Computed values

Ir2NbTa (P4/mmm, tetragonal) by MACE-MPA-0 (machine-learned potential) (remark: without LO-TO splitting) -> highest zone-center phonon 195 cm⁻¹
GeSi2O6 (C2), +1.2% uniaxial strain along [001] by DFT (LDA) -> electron effective mass 0.52 electron masses